DFT results

Task: estimate the r²SCAN result for the (111) facet of SrIrO4 (space group #15).
Answer: adsorption energy of H2O at a cation site -0.87 eV, adsorption energy of NH3 at a cation site -0.76 eV and E_ads(H2O) − E_ads(NH3) on a metal or metalloid ion -0.11 eV

Task: estimate the r²SCAN+U result for the (121) facet of HoVO3 (space group #62) (remark: with the H2O split).
Answer: adsorption energy of H2O at a cation site -1.83 eV and E_ads(CO) − E_ads(H2O) on a metal or metalloid ion 0.97 eV